At the HSE level, the Ti_Mg–V_Mg pair in magnesium monoxide in Fm3̄m (charge -1, spin 1/2, about Cs symmetry, nucleus: Mg with 6 O at 2.09 to 2.12 Å, 3.04 Å from the atom with the most spin, mean of 2 alike) (remark: the isotropic part lacks core polarization) shows an A_iso(²⁵Mg) of -0.35 MHz and an anisotropic ²⁵Mg hyperfine coupling constant b (A∥ = a + 2b) of -0.16 MHz.